Simulation summary

## rock-salt ZnO (Fm-3m), +3% shear strain between [110] and [001]
DFT (PBE) results
energy relative to the unstrained cell: 2.341 meV/atom
shear stress: 2.450 GPa